Computed values

According to r2SCAN, tetragonal CaPd2O4 in I41/a, no. 88 has a largest atomic magnetic moment of 0.31 Bohr magnetons, a magnetization of 0.19 T, a magnitude of the spin polarization at the Fermi level of 49 % and a ferromagnetic stabilization energy relative to the lowest competing magnetic order of 11 meV per magnetic atom.